{"formula": "orthorhombic ZnSiAsP", "sg": "#24", "case": "self-trapped hole polaron", "xc": "DFT-r2SCAN", "remark": "no self-trapped carrier was found", "E_trap [eV]": 0.00}
{"formula": "tetragonal MgAs4", "sg": "#92", "case": "small electron polaron", "xc": "DFT-r2SCAN", "remark": "no self-trapped carrier was found", "E_trap [eV]": 0.00}
{"formula": "rhombohedral gallium fluoride", "case": "self-trapped hole polaron", "xc": "DFT-r2SCAN", "E_trap [eV]": 1.77, "level position above the VBM [eV]": 4.12, "lattice distortion energy [eV]": 2.35, "hopping activation energy Ea [eV]": 0.19}
{"formula": "triclinic Ba2YAlSe5", "sg": "#2", "case": "small electron polaron", "xc": "r²SCAN+rVV10", "remark": "no self-trapped carrier was found", "E_trap [eV]": 0.00}
{"formula": "Mg2SiO4", "sg": "Fd-3m", "case": "self-trapped electron", "xc": "DFT-r2SCAN", "remark": "no self-trapped carrier was found", "E_trap [eV]": 0.00}
{"formula": "tetragonal Mg2CdZnS4", "sg": "#121", "case": "self-trapped hole polaron", "xc": "DFT-r2SCAN", "remark": "no self-trapped carrier was found", "E_trap [eV]": 0.00}
{"formula": "Ba2Sc2(B2O5)(BO3)2", "sg": "C2/c", "case": "self-trapped electron", "xc": "DFT-r2SCAN", "E_trap [eV]": 0.63, "trap level below the conduction band edge [eV]": 1.62, "lattice distortion energy [eV]": 0.99, "hopping activation energy Ea [eV]": 0.04}
{"formula": "monoclinic Be2Sn2As3P", "sg": "#5", "case": "self-trapped hole polaron", "xc": "DFT-r2SCAN", "remark": "no self-trapped carrier was found", "E_trap [eV]": 0.00}
{"formula": "half-Heusler TiPtGe", "sg": "F-43m", "case": "self-trapped hole", "xc": "DFT-r2SCAN", "remark": "no self-trapped carrier was found", "E_trap [eV]": 0.00}
{"formula": "orthorhombic BiCuPtS3", "sg": "#19", "case": "small electron polaron", "xc": "DFT-r2SCAN", "remark": "no self-trapped carrier was found", "E_trap [eV]": 0.00}
{"formula": "CuPt-ordered In2AsP", "sg": "R3m", "case": "self-trapped electron", "xc": "r²SCAN+rVV10", "remark": "no self-trapped carrier was found", "E_trap [eV]": 0.00}
{"formula": "PtOF2", "sg": "Pca21", "case": "self-trapped hole", "xc": "r²SCAN+rVV10", "remark": "no self-trapped carrier was found", "E_trap [eV]": 0.00}
{"formula": "LiGeBO4", "sg": "I-4", "case": "self-trapped electron", "xc": "DFT-r2SCAN", "E_trap [eV]": 0.52, "trap level below the conduction band edge [eV]": 2.40, "lattice distortion energy [eV]": 1.88, "hopping activation energy Ea [eV]": 0.52}
{"formula": "orthorhombic ZrP2O7 (zirconium pyrophosphate)", "sg": "#58", "case": "small electron polaron", "xc": "DFT-r2SCAN", "remark": "The perfect crystal gains by a distortion that a defect or a carrier set off in another calculation, so it is probably unstable at 0 K, and these numbers are for the undistorted form", "E_trap [eV]": 0.84, "trap level below the conduction band edge [eV]": 2.05, "lattice distortion energy [eV]": 1.21, "hopping activation energy Ea [eV]": 0.34}
{"formula": "CaAl2Si2-type BaMg2As2", "sg": "#164", "case": "self-trapped hole polaron", "xc": "r²SCAN+rVV10", "remark": "no self-trapped carrier was found", "E_trap [eV]": 0.00}
{"formula": "monoclinic Al2Se3 (aluminum selenide)", "sg": "#9", "case": "small electron polaron", "xc": "r²SCAN+rVV10", "remark": "no self-trapped carrier was found", "E_trap [eV]": 0.00}
{"formula": "cubic Au3NbTe4", "sg": "#215", "case": "self-trapped hole polaron", "xc": "r²SCAN+rVV10", "remark": "no self-trapped carrier was found", "E_trap [eV]": 0.00}
{"formula": "monoclinic Rb2GeS3", "sg": "#12", "case": "self-trapped hole polaron", "xc": "r²SCAN+rVV10", "E_trap [eV]": 0.33, "level position above the VBM [eV]": 1.18, "lattice distortion energy [eV]": 0.85}
{"formula": "Mg2Mo3O8", "sg": "P63mc", "case": "self-trapped hole", "xc": "DFT-r2SCAN", "E_trap [eV]": 0.61, "level position above the VBM [eV]": 1.34, "lattice distortion energy [eV]": 0.73, "hopping activation energy Ea [eV]": 0.24}
{"formula": "monoclinic Bi3InSn2Se8", "sg": "#12", "case": "small electron polaron", "xc": "r²SCAN+rVV10", "remark": "no self-trapped carrier was found", "E_trap [eV]": 0.00}
{"formula": "Ruddlesden–Popper Ba3Zr2O7", "case": "small electron polaron", "xc": "DFT-r2SCAN", "remark": "no self-trapped carrier was found", "E_trap [eV]": 0.00}
{"formula": "SrCaO2", "sg": "I41/amd", "case": "self-trapped hole", "xc": "DFT-r2SCAN", "E_trap [eV]": 0.45}
{"formula": "triclinic Pb4Zr3TiO12 (PZT 75/25)", "sg": "#1", "case": "self-trapped hole polaron", "xc": "DFT-r2SCAN", "E_trap [eV]": 0.26, "level position above the VBM [eV]": 1.07, "lattice distortion energy [eV]": 0.81}
{"formula": "monoclinic Mg2Cd2Te3Se", "sg": "#5", "case": "self-trapped hole polaron", "xc": "r²SCAN+rVV10", "remark": "no self-trapped carrier was found", "E_trap [eV]": 0.00}
{"formula": "monoclinic Pb2NbO2(SeO3)2Cl", "sg": "#4", "case": "small electron polaron", "xc": "DFT-r2SCAN", "E_trap [eV]": 0.17, "trap level below the conduction band edge [eV]": 1.52, "lattice distortion energy [eV]": 1.35}
{"formula": "triclinic C13H20N2O (prilocaine)", "sg": "#2", "case": "self-trapped hole polaron", "xc": "r²SCAN+rVV10", "E_trap [eV]": 0.20, "level position above the VBM [eV]": 0.53, "lattice distortion energy [eV]": 0.33, "hopping activation energy Ea [eV]": 0.12}
{"formula": "tetragonal Mg4TeSe2S", "sg": "#115", "case": "self-trapped hole polaron", "xc": "r²SCAN+rVV10", "E_trap [eV]": 0.11, "level position above the VBM [eV]": 1.09, "lattice distortion energy [eV]": 0.98}
{"formula": "monoclinic Sc2(SeO3)2(SeO4)", "sg": "#14", "case": "self-trapped hole polaron", "xc": "DFT-r2SCAN", "E_trap [eV]": 0.85, "level position above the VBM [eV]": 2.11, "lattice distortion energy [eV]": 1.26, "hopping activation energy Ea [eV]": 0.43}
{"formula": "hexagonal BaZn(CO3)F2", "sg": "#176", "case": "self-trapped hole polaron", "xc": "DFT-r2SCAN", "E_trap [eV]": 1.04, "level position above the VBM [eV]": 2.22, "lattice distortion energy [eV]": 1.18, "hopping activation energy Ea [eV]": 0.22}
{"formula": "monoclinic BaMg3TiN4", "sg": "#8", "case": "self-trapped hole polaron", "xc": "DFT-r2SCAN", "E_trap [eV]": 0.18, "level position above the VBM [eV]": 0.70, "lattice distortion energy [eV]": 0.52}
{"formula": "Sb2TeSe2", "sg": "R3m", "case": "self-trapped electron", "xc": "r²SCAN+rVV10", "remark": "no self-trapped carrier was found", "E_trap [eV]": 0.00}
{"formula": "YSc3Se6", "sg": "P21/m", "case": "self-trapped hole", "xc": "DFT-r2SCAN", "remark": "no self-trapped carrier was found", "E_trap [eV]": 0.00}